Computed values

clean TiN(100), surface Ti atom (bonded to 5 N, and to I of the adsorbate; 0.1 Å below the adsorbate-free surface's top heavy atom; one of 3 alike) beside reacted SiI4 (split into I3Si (on Ti) and I (on Ti)), coverage 0.86 per nm² | r2SCAN on r2SCAN+rVV10 geometries (remark: other products may be lower) | ground-state Bader charge of Ti 1.84 e | Q_Bader of Ti (final state, incl. core-hole charge) 1.46 e | initial-state Ti 2p3/2 CLS range over like atoms (max − min) 0.18 eV
bare anatase TiO2(101), surface Ti atom (bonded to 5 O, and to N of the adsorbate; 0.8 Å below the adsorbate-free surface's top heavy atom) beside intact adsorbed N2O, coverage 0.86 per nm² | r2SCAN on r2SCAN+rVV10 geometries | ground-state Bader charge of Ti 2.28 e | Q_Bader of Ti (final state, incl. core-hole charge) 2.09 e